Relaxed structures from a DFT study of the aqueous cleavage of the Y-O bond of Y(OH)2(H2O)-OY(OH)2(H2O) (a cluster model of Y2O3) by HCl; 3 further explicit waters, its parts already together

They can include metastable forms and fragments. Learned potentials proposed many of the starting structures.

An intermediate (1 Cl, 15 H, 10 O and 2 Y atoms, singlet), relaxed in B3LYP-D4 in a continuum of water:
28
pbc="F F F"
O 2.222 2.928 -0.134
Y 1.199 1.256 0.661
O -0.661 -2.146 -3.066
O 2.586 -0.659 0.023
O 0.115 0.605 -1.228
Y -1.158 -1.271 -1.162
O 0.483 -2.247 0.02
O -2.267 0.142 0.45
O -2.885 -0.141 -2.494
Cl -2.997 -3.067 -0.328
O 2.626 1.494 2.611
O -0.74 1.982 1.445
O 0.538 -0.641 2.081
H 2.831 3.663 -0.255
H 3 2.355 2.855
H 1.901 -1.392 -0.083
H 2.402 1.053 3.446
H 0.663 0.644 -2.025
H -2.795 -0.261 1.154
H 3.013 -0.564 -0.842
H -3.262 -0.58 -3.273
H -3.637 0.258 -2.028
H 0.551 -3.205 0.135
H -1.06 -2.065 -3.942
H -1.723 0.896 0.877
H -1.046 2.871 1.216
H 0.439 -1.392 1.413
H -0.339 -0.517 2.474

An intermediate (1 Cl, 15 H, 10 O and 2 Y atoms, singlet), relaxed in B3LYP-D4 in a continuum of water:
28
pbc="F F F"
O 1.418 1.684 3.251
Y 0.678 1.395 1.255
O 0.702 3.351 0.451
O 2.795 0.78 0.314
O -0.147 0.551 -1.03
Y -1.658 -1.446 -1.158
O 0.281 -2.357 -0.508
O -2.889 -0.167 0.134
O -1.891 -1.256 -3.272
Cl -3.042 -3.654 -0.701
O 0.574 -0.962 1.669
O -1.617 1.343 1.716
O 2.039 -0.833 -1.676
H 1.702 2.509 3.664
H 0.696 4.17 -0.053
H 2.691 0.147 -0.443
H 3.428 0.371 0.925
H 0.678 0.235 -1.489
H -3.76 -0.429 0.461
H 0.484 -1.578 0.866
H -2.584 -0.798 -3.765
H -0.481 1.3 -1.551
H 0.385 -3.315 -0.421
H -0.073 -1.272 2.321
H -2.186 0.74 1.088
H -2.075 2.194 1.778
H 2.39 -1.131 -2.528
H 1.463 -1.573 -1.298

The products' complex (1 Cl, 15 H, 10 O and 2 Y atoms, singlet), relaxed in B3LYP-D4 in a continuum of water:
28
pbc="F F F"
O 2.699 2.788 2.593
Y 1.485 1.546 1.354
O -3.344 -1.353 -1.225
O 2.786 0.188 0.192
O 0.839 2.468 -0.546
Y -1.273 -1.308 -0.68
O 1.099 -1.368 -0.956
O -1.555 -0.594 1.415
O -0.94 0.885 -1.464
Cl -1.036 -3.856 0.106
O 0.802 -0.443 2.503
O -0.844 1.863 1.866
O -0.964 -2.035 -3.003
H 3.157 3.621 2.425
H -0.12 -0.666 2.147
H 3.452 -0.335 0.658
H 1.357 -1.219 2.331
H 1.51 2.636 -1.223
H -2.264 -0.96 1.962
H 1.799 -0.767 -0.496
H -1.736 1.411 -1.63
H -0.218 1.541 -1.118
H 1.518 -2.231 -1.081
H -3.816 -1.622 -2.023
H -1.289 0.969 1.683
H -1.298 2.515 1.311
H -0.137 -1.808 -3.457
H -1.672 -1.866 -3.644
